DFT results

compound	space group	system	method	remark	result
ZrTiIr2Co2Zn2	P-4m2, tetragonal	Ta_Ti defect, 1 in 4	r²SCAN+SOC	doubtful: the average over energy may be far from the value at the Fermi level itself, and can even change the other way	density of states N(E) averaged over approximately EF ± 0.4 eV 0.433 states/eV per atom
HfTiNbSi6	Cm, monoclinic	neutral V_Si defect (next to 4 Hf, 1 Nb and 4 Si), 36-atom cell	r2SCAN	-	density of states N(E) averaged over approximately EF ± 0.4 eV 0.582 states/eV per atom
NbV2Cr21	C2/m	-	PBEsol	-	density of states N(E) averaged over approximately EF ± 0.4 eV 0.656 states/eV per atom; G_VRH 119.0 GPa; Young's modulus (Voigt–Reuss–Hill average) 310.7 GPa; highest Gamma-point phonon wavenumber of the calculated cell 355.8 cm⁻¹; alloy formation enthalpy from the P4/mmm parent compounds VCr7 and NbCr7 3.034 meV per atom; ν_VRH 0.306
Si4GeSn3	Cm, monoclinic	-	r2SCAN	-	density of states N(E) averaged over approximately EF ± 0.4 eV 0.074 states/eV per atom
Ti3VSi2Ge2	Pmmm, orthorhombic	-	r2SCAN	-	density of states N(E) averaged over approximately EF ± 0.4 eV 0.580 states/eV per atom
SnIrPtO6	Cm, monoclinic	-	LDA	-	density of states N(E) averaged over approximately EF ± 0.4 eV 0.466 states/eV per atom; highest spin magnetic moment among all atomic sites 0.001 μ_B
Sb3AsTe3	C2/m, monoclinic	neutral V_Te defect (site 2 of 3), 42-atom cell	r²SCAN+D3(BJ)	-	density of states N(E) averaged over approximately EF ± 0.4 eV 0.230 states/eV per atom
Ta3NbC	P-1, triclinic	-	r²SCAN+SOC	-	density of states N(E) averaged over approximately EF ± 0.4 eV 0.642 states/eV per atom
Ag5Al3	C2/m, monoclinic	neutral V_Ag defect (site 2 of 3), 24-atom cell	PBEsol	-	density of states N(E) averaged over approximately EF ± 0.4 eV 0.263 states/eV per atom
Au14CuGe	Amm2, orthorhombic	neutral V_Au defect (site 4 of 7), 32-atom cell	HSE06	-	density of states N(E) averaged over approximately EF ± 0.4 eV 0.277 states/eV per atom
MgMoFe4	F-43m, cubic	-	PBEsol	doubtful	density of states N(E) averaged over approximately EF ± 0.4 eV 0.996 states/eV per atom; DOS spin polarization near EF -6.94 %; highest spin magnetic moment among all atomic sites 1.611 μ_B
HfSe	P6_3/mmc, hexagonal	neutral V_Hf defect, 36-atom cell	MS-PBEl	-	density of states N(E) averaged over approximately EF ± 0.4 eV 0.345 states/eV per atom
A15 Ta3Sn	-	Mg_Ta defect, 1 in 24	HISS	-	density of states N(E) averaged over approximately EF ± 0.4 eV 0.592 states/eV per atom
YPd7	Fm-3m, cubic	-	HSE06	doubtful	density of states N(E) averaged over approximately EF ± 0.4 eV 0.736 states/eV per atom
Mg2Ag2In	P4/mbm, tetragonal	Ga_In defect, 1 in 6	HSE06	doubtful	density of states N(E) averaged over approximately EF ± 0.4 eV 0.230 states/eV per atom
Zr2TaC2N	P3m1, trigonal	-	r2SCAN	-	density of states N(E) averaged over approximately EF ± 0.4 eV 0.267 states/eV per atom
Y4Ga3Al	Pmm2, orthorhombic	neutral Xe_i defect, 32-atom cell	r²SCAN+rVV10	-	density of states N(E) averaged over approximately EF ± 0.4 eV 0.638 states/eV per atom
Nb6SnS8	P-3, trigonal	Cl_S defect (4-fold site), 1 in 24	N12	-	density of states N(E) averaged over approximately EF ± 0.4 eV 0.334 states/eV per atom
Sr3Ca5	Cmmm, orthorhombic	Na_Ca defect (site 2 of 3), 1 in 20	PBEsol	-	density of states N(E) averaged over approximately EF ± 0.4 eV 1.245 states/eV per atom
Ru3RhAl8	Immm	-	r2SCAN	-	density of states N(E) averaged over approximately EF ± 0.4 eV 0.309 states/eV per atom; alloy formation enthalpy from the I4/mmm parent compounds RuAl2 and RhAl2 18.46 meV per atom
HfPt6Ag	P4/mmm	-	PBEsol	-	density of states N(E) averaged over approximately EF ± 0.4 eV 0.768 states/eV per atom
BaHf4S8	R-3m	neutral Ar interstitial, 26-atom cell	MS-PBEl	-	density of states N(E) averaged over approximately EF ± 0.4 eV 0.322 states/eV per atom
ZrPdGe	P2_1/m, monoclinic	-	v2-sregTM	-	density of states N(E) averaged over approximately EF ± 0.4 eV 0.358 states/eV per atom
SiC	Cm, monoclinic	P_Si defect (site 7 of 7), 7.14% P	r²SCAN+rVV10	-	density of states N(E) averaged over approximately EF ± 0.4 eV 0.106 states/eV per atom